formula  case  theory  Si-Si separation at the saddle point (bond formed in the reaction) [angstrom]  H–Si separation at the saddle point for the bond that forms [angstrom]  dTS(Si–H) of the bond cleaved in the reaction [angstrom]  Si-Si distance at the transition state, for a bond that the reaction breaks [angstrom]  lower bound on ν_imag of the transition state [cm⁻¹]
H-capped silicon (100)-(2×1) surface, one H on each atom of the dimers  reaction Si2H6 → SiH2(SiH3)* + H* (opening one of the surface's Si-Si bonds), 1.18 nm² cell  r²SCAN+rVV10  3.30  1.68  1.57  3.49  159